{"compound": "W0.71Zr0.29 metallic glass", "method": "r²SCAN", "remark": "a learned potential made the glass; some cells are partly ordered", "mass density ρ_m [g/cm3]": 14.2}